Computed values

With LAK on r2SCAN geometries, we obtain for an H atom (neighbours Ga at 1.65 Å (which has 4 O), Zn at 1.75 Å (3 O); nearest O at 2.80 and 2.82 Å) at an O vacancy holding one H (charge 0; as H on metal; the missing O was bonded to 1 In, 1 Ga and 1 Zn; nearest metals Ga at 1.7 Å, Zn at 1.9 Å, Zn at 2.9 Å, In at 3.1 Å and In at 3.6 Å) in underdense amorphous InGaZnO4 of density 5.24 g/cm³ (remark: not checked against measurements; a learned potential made the glass; it may ionize in a larger cell) a ¹H a_iso of 8.5 MHz, a ¹H HFCC (smallest-magnitude principal component) of 7.7 MHz, a ¹H hyperfine coupling tensor principal component (intermediate in magnitude) of 8.1 MHz and a ¹H HFCC (largest-magnitude principal component) of 9.7 MHz.

With r2SCAN+rVV10, we obtain for the etch step (*O)2SiF2 + FNO(g) → (*O)SiF3 + *ONO (FNO breaking the Si-O back bond; once the site has reacted with 1 HF) on a-SiO2 surface with OH coverage of 4.1 nm⁻² (attack on the 1.61 Å bond of the Si with pre-reaction bonds to F (1.57, 1.58 Å) and O (1.60, 1.61 Å), in a cell of 1.45 nm²) (remark: one patch of a glass that a learned potential made; one site of one small amorphous model; the surface is metastable, as it has a lower form) a zero-point contribution to the activation barrier measured from the adsorbed reactant of 0.01 eV, a ΔE_ZPE of the transition state vs. separated reactants of 0.04 eV, a ZPE correction to the reactant adsorption energy of 0.02 eV and a ZPE(product) − ZPE(separated reactants) of 0.03 eV.